First-principles data

[rev-vdW-DF2//r²SCAN+rVV10] amorphous HfF4, reaction Hf* + F* + HI(g) → HfI* + HF(g) at a top Hf atom (originally bonded to 6 F), in-plane supercell area: 1.39 nm2 (remark: not checked against measurements; one site of one small amorphous model): ligand uptake energy (negative = exothermic) = 0.37 eV
[rev-vdW-DF2//r²SCAN+rVV10] five-coordinate site of ScF3(100), reaction Sc* + CO(g) → Sc(CO)* at a top Sc atom (originally bonded to 5 F), in-plane supercell area: 1.62 nm2 (remark: not checked against measurements): ligand uptake energy (negative = exothermic) = -0.61 eV
[rev-vdW-DF2//r²SCAN+rVV10] (010) YF3, reaction Y* + F* + Hhfac(g) → Y(hfac)* + HF(g) at a top Y atom (originally bonded to 8 F), in-plane supercell area: 1.66 nm2 (remark: not checked against measurements): ligand uptake energy (negative = exothermic) = -0.08 eV
[RPBE//r²SCAN+rVV10] Cu2O (111) surface, no adsorbates, reaction Cu* + Hacac(g) → Cu(acac)* + H* (on O) at a top Cu atom (originally bonded to 1 O), in-plane supercell area: 1.24 nm2 (remark: not checked against measurements): ligand uptake energy (negative = exothermic) = 0.18 eV
[HSE06-D3(BJ)//r²SCAN+rVV10] amorphous ZrF4, reaction Zr* + F* + Sn(acac)2(g) → Zr(acac)* + SnF(acac)(g) at a top Zr atom (originally bonded to 6 F), in-plane supercell area: 1.39 nm2 (remark: not checked against measurements; one site of one small amorphous model): ligand uptake energy (negative = exothermic) = -0.94 eV
[r²SCAN+rVV10] (100) HfF4, reaction HfI3* + F* + SiI4(g) → HfI4* + SiFI3(g) at a top Hf atom (originally bonded to 6 F), in-plane supercell area: 1.52 nm2 (remark: not checked against measurements): ligand uptake energy (negative = exothermic) = 0.69 eV
[ωB97M-V//r²SCAN+rVV10] clean w-ZnO(10-10), reaction ZnCl2(PMe3)* + PMe3(g) → ZnCl2(PMe3)2* at a top Zn atom (originally bonded to 3 O), in-plane supercell area: 1.34 nm2 (remark: not checked against measurements; a state may be metastable): ligand uptake energy (negative = exothermic) = -1.27 eV
[ωB97M-V//r²SCAN+rVV10] clean α-Al2O3(0001) surface, reaction AlCl3* + NH3(g) → AlCl3(NH3)* at a top Al atom (originally bonded to 3 O), in-plane supercell area: 1.37 nm2 (remark: not checked against measurements; a state may be metastable): ligand uptake energy (negative = exothermic) = 1.09 eV
[RPBE//r²SCAN+rVV10] pristine amorphous HfO2 surface, reaction Hf* + Hhfac(g) → Hf(hfac)* + H* (on O) at a top Hf atom (originally bonded to 5 O), in-plane supercell area: 1.19 nm2 (remark: not checked against measurements; one patch of a glass that a learned potential made): ligand uptake energy (negative = exothermic) = -1.66 eV
[HSE06-D3(BJ)//r²SCAN+rVV10] LaCl3(10-10), reaction La(acac)2* + Cl* + Hacac(g) → La(acac)3* + HCl(g) at a top La atom (originally bonded to 8 Cl), 1.96 nm² cell (remark: not checked against measurements): ligand uptake energy (negative = exothermic) = 0.30 eV
[rev-vdW-DF2//r²SCAN+rVV10] (001) CuCl2, reaction Cu(NH3)* + NH3(g) → Cu(NH3)2* at a top Cu atom (originally bonded to 4 Cl), in-plane supercell area: 1.67 nm2 (remark: not checked against measurements; a lower magnetic state may exist; a state may be metastable; its electronic state is in doubt): ligand uptake energy (negative = exothermic) = -0.61 eV
[RPBE//r²SCAN+rVV10] fluorinated rutile SnO2(110), with 9.3 F per nm², reaction Sn(CH3)3* + F* + Al(CH3)3(g) → Sn(CH3)4* + AlF(CH3)2(g) at a top Sn atom (originally bonded to 5 O and 1 F), 1.29 nm² cell (remark: not checked against measurements; a state may be metastable; sensitive to the slab's thickness; the last uptake includes an O atom's return to its site): ligand uptake energy (negative = exothermic) = 0.22 eV
[r²SCAN+rVV10] bare MgO(100), reaction Mg* + CH3OH(g) → Mg(OCH3)* + H* (on O) at a top Mg atom (originally bonded to 5 O), 1.41 nm² cell (remark: not checked against measurements; a state may be metastable): ligand uptake energy (negative = exothermic) = 0.44 eV
[HSE06-D3(BJ)//r²SCAN+rVV10] fluorine-terminated m-HfO2(-111) with a F surface density of 18.3 nm⁻², reaction HfBr2* + F* + HBr(g) → HfBr3* + HF(g) at a top Hf atom (originally bonded to already come out onto the surface, 6.3 Å from its site, and has 6 F), on a reconstructed surface, cell area 1.31 nm² (remark: not checked against measurements; the surface has many rebuilt forms, and lower ones may exist; the surface is metastable, as it has a lower form): ligand uptake energy (negative = exothermic) = 0.13 eV
[RPBE//r²SCAN+rVV10] (0001) LaF3, reaction La(py)* + pyridine(g) → La(py)2* (py = pyridine) at a top La atom (originally bonded to 9 F), in-plane supercell area: 1.33 nm2 (remark: not checked against measurements; a state may be metastable): ligand uptake energy (negative = exothermic) = 1.06 eV
[RPBE//r²SCAN+rVV10] SnF4(001), reaction Sn* + NH3(g) → Sn(NH3)* at a top Sn atom (originally bonded to 6 F), 1.65 nm² cell (remark: not checked against measurements): ligand uptake energy (negative = exothermic) = -1.31 eV